First-principles data

According to r2SCAN+rVV10 with HSE06 band edges, N on Se's site in Ge2SeS (P21/m) (in the growth that favours it most) has a formation energy (E_F = E_g/2) of 1.61 eV.